CH₃N(C)CH₂C(CH)O/Ni(111) was studied in rev-vdW-DF2, where its shortest bond from adsorbate C to surface Ni equals 1.83 Å, its shortest bond from adsorbate O to surface Ni equals 1.91 Å, its longest C-N bond length within the adsorbate equals 1.48 Å, its longest C-C bond length within the adsorbate equals 1.54 Å and its C-O bond length within the adsorbate equals 1.31 Å.